Computed values

| crystal | symmetry | case | theory | remark | surface energy γ [J m⁻²] | experiment |
|---|---|---|---|---|---|---|
| lanthanum silver oxysulfide | P4/nmm, no. 129 | (100) surface plane, film thickness 8.1 Å | LDA | doubtful: it includes the strain energy of another functional's geometry | 1.05 | - |
| rutile CrO2 | P42/mnm | (001) surface, 7.2 Å film | r²SCAN | doubtful: it includes the strain energy of another functional's geometry | 1.77 | - |
| Al2Cu | C2/m | (001) surface, 13.5 Å film | r2SCAN+rVV10 | doubtful: it includes the strain energy of another functional's geometry | 0.95 | - |
| B2 AuMg | Pm3̄m, no. 221 | (110) surface plane, film thickness 9.2 Å | LDA (VWN) | doubtful: it includes the strain energy of another functional's geometry | 1.06 | - |
| stishovite (SiO2) | P42/mnm | (001) surface, 6.7 Å film | MACE-MPA-0+D3(BJ) (machine-learned potential) | - | 3.11 | SiO2 (amorphous): mean surface energy = 0.259 J/m² (296 K, heat of solution) |
| β-tin nitride | - | (0001) surface plane, film thickness 8.6 Å | MACE-MPA-0 (machine-learned potential) | - | 1.29 | - |
| GaSe | P63/mmc | (11-20) surface, 7.7 Å film | PBE | doubtful: the cells may differ in a second way, such as a distortion that only some of them made, so their differences needn't come from the stated change | 0.08 | - |
| beta-TaNO | - | (010) surface plane, film thickness 7.6 Å | WC | doubtful: it includes the strain energy of another functional's geometry | 3.21 | - |
| IrPtGe₂ | Pmc2₁, no. 26 | (010) surface plane, film thickness 12.5 Å | PBEsol | doubtful: it includes the strain energy of another functional's geometry | 1.97 | - |
| monoclinic AlNbO4 | C2/m | (100) surface, 17.5 Å film | PET-MAD-S 1.6+D3(BJ) (machine-learned potential) | - | 1.76 | - |
| beta-gallium nitride | - | (110) surface plane, film thickness 6.3 Å | PBEsol+D3(BJ) | doubtful: it includes the strain energy of another functional's geometry | 2.46 | - |
| C49 TiSi2 | Cmcm | (001) surface, 7.2 Å film | LDA | doubtful: it includes the strain energy of another functional's geometry | 1.98 | - |
| PtPdSe2S2 | P21/c | (001) surface, 5.6 Å film | PBEsol | - | 0.22 | - |
| WTiO₄ | P2₁/c, no. 14 | (001) surface plane, film thickness 7.5 Å | r²SCAN | doubtful: it includes the strain energy of another functional's geometry | 1.41 | - |
| geversite (platinum diantimonide) | - | (111) surface plane, film thickness 11.2 Å | r²SCAN | doubtful: it includes the strain energy of another functional's geometry | 1.11 | - |
| Ga3As2Sb | I-4m2 | (100) surface, 6.3 Å film | MS2 | doubtful: it includes the strain energy of another functional's geometry | 0.67 | - |
| SrCaTi2O6 | I-42m | (100) surface, 5.5 Å film | PBE | - | 0.73 | - |
| PdAg3 | P-6m2 | (11-20) surface, 4.2 Å film | PBE | doubtful: it includes the strain energy of another functional's geometry | 1.15 | - |
| B1 calcium telluride | - | (110) surface plane, film thickness 11.1 Å | LDA | - | 0.78 | - |
| Pb₄SSe₃ | P4/mmm, no. 123 | (110) surface plane, film thickness 6.0 Å | PBEsol | - | 0.18 | - |
| wurtzite CdTe | P63mc | (11-20) surface, 4.7 Å film | PBEsol+D3(BJ) | - | 0.44 | - |
| WC-type niobium nitride | - | (112̄0) surface plane, film thickness 7.3 Å | PW91 | doubtful: it includes the strain energy of another functional's geometry | 3.04 | - |
| Ti2VCN2 | Immm | (010) surface, 4.2 Å film | PET-OMat-S (machine-learned potential) | - | 1.28 | - |
| Li4AgCuSb2 | R3m | (11-20) surface, 11.5 Å film | PBE | - | 0.47 | - |
| aluminum antimonide | F4̄3m, no. 216 | (110) surface plane, film thickness 13.2 Å | PBE+D3(BJ) | doubtful: it includes the strain energy of another functional's geometry | 0.74 | - |
| ilmenite-type cadmium metastannate | - | (112̄0) surface plane, film thickness 8.2 Å | PBE | doubtful: it includes the strain energy of another functional's geometry | 0.98 | - |
| NbRu2Al | P4/mmm | (110) surface, 4.4 Å film | AM05 | doubtful: it includes the strain energy of another functional's geometry | 2.46 | - |
| scheelite-type barium tungstate | - | (001) surface plane, film thickness 6.5 Å | PBE | - | 0.33 | - |
| chromium diantimonide | Pnnm, no. 58 | (010) surface plane, film thickness 13.8 Å | PBEsol | not the ground state | 1.06 | - |
| Fe₃Pd | Cmmm, no. 65 | (010) surface plane, film thickness 8.4 Å | MEAM (force field) | - | 1.61 | - |
| Ti2AlSi3 | Amm2 | (010) surface, 5.4 Å film | PBE | doubtful: it includes the strain energy of another functional's geometry | 2.16 | - |
| Al2PAs | P-4m2 | (100) surface, 13.9 Å film | PBE+D3 | doubtful: it includes the strain energy of another functional's geometry | 0.97 | - |